## the reaction Al(C2H5)(Cp)* → Al(Cp)* + C2H5* on Al-terminated γ-TiAl(110)
harmonic transition-state theory on r2SCAN+rVV10//rev-vdW-DF2 results
remark: the same calculation in rev-vdW-DF2 missed its lab check on barriers; the saddle has no imaginary mode on a rigid slab; the slab's lower magnetic state isn't used
log₁₀ of the forward rate constant k_f (s⁻¹) at 200 °C: 12.1
log₁₀ of the forward rate constant k_f (s⁻¹) at 300 °C: 12.2
log₁₀ of the forward rate constant k_f (s⁻¹) at 400 °C: 12.3
log10 of the site-normalized backward rate constant in s⁻¹ at unit coverages, 300 °C: 11.0